DFT results

HoS3Sc (R32), gap: HSE06, wavelength: 589, thickness: 500 by PBE with independent particles and HSE06's gap -> high-frequency dielectric constant ε_∞ in the independent-particle approximation 6.65
F6MnU (Fm-3m), gap: HSE06, wavelength: 589, thickness: 500 by r2SCAN+U with independent particles and HSE06's gap -> high-frequency dielectric constant ε_∞ in the independent-particle approximation 2.07